Computed values

SCAN+rVV10 gives Li2SnGeS4 (space group Cm) (remark: doubtful: it includes the strain energy of another functional's geometry) an E_form of -0.92 eV/atom.
DFT-r2SCAN gives Cs6TaNbTe8 (space group P-43m, No. 215) a mass density of 4.408 g cm⁻³, an average nearest-neighbor distance of 3.055 Å, a lattice parameter a of 9.237 Å and a mean first-shell distance at the Te site of 2.626 Å.